* cubic GeSnO₃ (Pm3̄m, no. 221), on the lattice of GeTiO3: DFT (PBEsol) calculated energy gap 2.01 eV
* BN, sheet, +1.2% uniaxial strain along a shortest lattice vector: HSEsol calculated energy gap 5.78 eV
* orthorhombic HfPdSi (Pnma, no. 62): DFT (PBE) calculated energy gap 0.00 eV
* MgTiO₃, sheet: DFT (PBEsol) calculated energy gap 3.54 eV